crystal & space group & functional & spin-orbit-induced spin splitting in the valence band [meV] & spin-splitting coefficient αVB [eV Å] & CB spin splitting [meV] & SOC-induced spin-splitting parameter α (conduction band) [eV Å] \\
\hline
Ag₂SnTeSe₂ & No. 36 & r2SCAN+SOC & 12 & 0.70 & 0.00 & 0.42 \\